First-principles data

Formula & Case & Theory & Ionization potential (IP) [eV] \\
\hline
KCl (potassium chloride) & (110)-cut slab, t ≈ 8 Å, outermost K atoms replaced with Na & PBEsol & 6.05 \\